Crystal  Case  Method  Remark  W Hirshfeld charge [e]  min. signed Hirshfeld charge on one F atom [e]  Most positive F net atomic charge by Hirshfeld partitioning [e]  Ligand charge (Hirshfeld), diisopropylamido [e]  Hirshfeld spin density on W  Minimum F atomic spin population (Hirshfeld)
gaseous WF5(NiPr2)⁺  doublet, cation of: (diisopropylamido)pentafluorotungsten  ωB97X-D3(BJ)  the ion is at best metastable  1.04  -0.11  -0.10  0.52  0.03  0.00